First-principles data

Q: What does r2SCAN ΔSCF give for an In atom (with a share of the trapped electrons; neighbours O at 2.09, 2.11, 2.14 and 2.33 Å; nearest metal Ga at 2.63 Å; 1.98 Å from the defect) at an O vacancy holding one H (charge -1; as H on metal; the missing O was bonded to 2 In, 1 Ga and 1 Zn; nearest metals Zn at 1.7 Å, Ga at 1.7 Å, In at 2.0 Å, In at 2.3 Å and Zn at 3.2 Å) in a-InGaZnO4 model prepared by cooling at 3 K/ps (remark: not checked against measurements; a learned potential made the glass; it may ionize in a larger cell; metals trap two of the electrons, and in HSE06 such forms are almost never as stable as charge +1; without the cell's charged background, about 0.2 eV higher per unit of positive charge)?
A: The EB(In 3d) − ⟨EB(In 3d, defect-free film)⟩ is -0.50 eV.